With HSE06 ΔSCF on r2SCAN+rVV10 geometries, we obtain for a C atom (bonded to 2 H, C and Al; one of 3 alike) of intact adsorbed AlEt3 on (101) surface of α-cristobalite SiO₂ with a single-silanol density of 4.9 nm⁻² (coverage 0.61 per nm²) (remark: not checked against measurements) a C 1s CLS (ref. C bonded to 2 H, C and Al in AlEt3 gas) of -0.90 eV.

With HSE06 ΔSCF on r2SCAN+rVV10 geometries, we obtain for a C atom (in C11H13Hf; bonded to 3 H and Hf) of the adsorbed product of the step O-H* + HfCp2Me2 → O-Hf(C5H5)2Me* + CH4 on HfO₂(1̄11) (monoclinic, hydroxylated, 2.3 terminal OH nm⁻² + 2.3 bridging OH nm⁻²) (coverage 0.76 per nm²) (remark: not checked against measurements; the product may have lower forms) a core-level C 1s binding-energy shift (relative to C bonded to 3 H and Hf in gaseous HfCp2Me2) of -0.27 eV.

With PBEsol ΔSCF on r2SCAN+rVV10 geometries, we obtain for a C atom (bonded to H and 2 C) of intact adsorbed hexafluoroacetylacetone (enol) on O-precovered Ru(0001) (0.25 ML, hcp sites, 2×2) (coverage 0.99 per nm²) (remark: not checked against measurements) a core-level C 1s binding-energy shift (relative to C bonded to H and 2 C in gaseous Hhfac, after adding the adsorbate-free surface's work function) of -2.30 eV.

Calculations on a C atom (bonded to O and Mo, and to 3 Mo of the surface; C-O 1.36 Å, C-Mo 2.51 Å, C-surface Mo 2.02 to 2.28 Å; one of 2 alike) of intact adsorbed Mo(CO)6 on clean Mo(110) (coverage 0.89 per nm²) with PBEsol ΔSCF on r2SCAN+rVV10 geometries (remark: not checked against measurements; partly dissociated, with a bond stretched by over 18%) yield a chemical shift ΔE_b of the C 1s photoelectron line after adding the work function of the surface without adsorbates, taking C attached to O and Mo in gas-phase Mo hexacarbonyl as zero of -4.13 eV.